Computed values

Task: estimate the HSE06//r2SCAN+rVV10 result for a reorganized amorphous SiO₂ surface with free OH sites after HF adsorption to a coverage of 2.8 nm⁻² (1.45 nm² surface cell) (remark: a rebuilt layer, which a real surface needn't reach; one patch of a glass that a learned potential made).
Answer: shift of the vacuum level from the unmodified surface (against the potential deep in the slab) 0.39 eV

Task: estimate the r2SCAN on HSE06 geometries result for F on O's site next to Ti on Hf's site in HfO2 (Pca21) (charge 0, spin 1/2, on the O site with 3 Hf at a mean 2.10 Å, about C1 symmetry, nucleus: F with 1 Ti at 2.15 Å and 2 Hf at 2.26 to 2.27 Å, part of the defect, 2.15 Å from the atom with the most spin) (remark: the electron may be partly the host's own).
Answer: net spin on the atom (in its Voronoi cell) 0.016 electrons